The (101̄3) facet of Gd1 La2 O3 (P3̄m1) was studied in r²SCAN+rVV10, where its γ_surf equals 1.2 J/m2.